We ran QSGW on SrCa₂SSe₂ (Immm, No. 71) ((001)-plane biaxial strain: -1.2%) and found that its calculated direct gap E_g,dir is 4.778 eV.